Q: What does PET-OMAD-S (machine-learned potential) give for AgSc2Si2 [No. 127]?
A: The G_VRH is 69.58 GPa, the E_Hill is 168.3 GPa, the single-crystal elastic constant C11 is 167.8 GPa, the single-crystal elastic constant C12 is 39.12 GPa, the single-crystal elastic constant C13 is 71.16 GPa and the single-crystal elastic constant C33 is 176.5 GPa.

Q: What does DFT-PBEsol give for Ti2GaAl3 [Cmmm]?
A: The calculated band gap is 0.00 eV.

Q: What does DFT-PBEsol give for GaIn3S4Te2 [No. 8]?
A: The V/N is 28.5 A^3/atom.

Q: What does DFT-PBEsol give for InAlPAs [R3m] (+1% biaxial strain in the (0001) plane)?
A: The calculated band gap is 1.09 eV.

Q: What does DFT (LDA) give for RbPBr6 [C2/m] (+3% biaxial strain in the (001) plane, other dimensions held)?
A: The calculated band gap is 0.15 eV.

Task: estimate the DFT-PBEsol result for Hf2ZrGa3Al6 [Fmmm] (+1.6% biaxial strain in the (001) plane).
Answer: calculated band gap 0.00 eV

Q: What does vdW-DF2 give for CuAgSb [No. 129]?
A: The calculated band gap is 0.00 eV.

Q: What does PET-OMat-S+D3(BJ) (machine-learned potential) give for CdCsP [No. 129]?
A: The single-crystal elastic constant C44 is 13.91 GPa, the Voigt-Reuss-Hill Poisson ratio ν_VRH is 0.230, the v_L (polycrystal) is 2.966 km s⁻¹, the polycrystalline transverse sound velocity is 1.757 km s⁻¹ and the θ_D^el is 188.7 K.

Q: What does DFT-PBEsol give for IrRh2Ga3 [P4/mmm]?
A: The E_form is -0.61 eV per atom.

Q: What does DFT-PBEsol give for VSe2 [No. 62] (lattice fixed to that of HfSe2)?
A: The net magnetization is 0.40 Bohr magnetons per atom.

Task: estimate the r2SCANh result for SnMnIn2S4 [No. 121].
Answer: net magnetization 0.00 Bohr magnetons per atom

Task: estimate the DFT (r2SCAN) result for SrLaAgSn [F-43m] (remark: doubtful).
Answer: electron-phonon coupling constant λ 0.206 and mean free path l_e of conduction electrons at 300 K 15.68 nm

Task: estimate the PET-OMAD-S (machine-learned potential) result for wurtzite InP [P63mc] (+4.5% shear strain between [11-20] and [0001]).
Answer: ΔE vs. the undeformed cell 4.306 meV per atom and τ 1.181 GPa

Q: What does Stillinger-Weber (force field) give for Zn2HgSSe2 [No. 156]?
A: The single-crystal elastic constant C44 is 26.55 GPa, the Voigt-Reuss-Hill Poisson ratio ν_VRH is 0.327, the v_L (polycrystal) is 4.098 km s⁻¹, the polycrystalline transverse sound velocity is 2.079 km s⁻¹ and the θ_D^el is 242.3 K.

Task: estimate the DFT (r2SCAN) result for Sn7Si3 [No. 160].
Answer: V/N 30.3 A^3/atom

Q: What does DFT (r2SCAN) give for Zr3Mo [Immm]?
A: The V/N is 21.1 A^3/atom.